Computed values

Formula; Symmetry; Theory; Result
Pd₃PtS₄; P4₂/m; r2SCAN shifted to the HSE06 gap; "refractive index for 589 nm light polarised normal to the c axis 4.67; refractive index at 589 nm for light polarized along c 4.55"
double perovskite Ca₂InO₆Os; -; r2SCAN shifted to the HSE06 gap; "principal refractive index at 589 nm (axis inclined 61° to c) 2.25; principal refractive index at 589 nm (axis inclined 31° to c) 2.26; real part of the refractive index at 589 nm with the electric field 18° off the b axis 2.34"